First-principles data

[PBEsol on HSE06 geometries] m-ZrO₂, Os substitutional on Zr (Os_Zr), charge -3, spin 1/2, about C1 symmetry, nucleus: Zr with 7 O at 2.05 to 2.36 Å, 3.65 Å from the atom with the most spin (remark: not checked against measurements; this charge is never the stable one): quadrupole coupling eQVzz/h of ⁹¹Zr = 28.5 MHz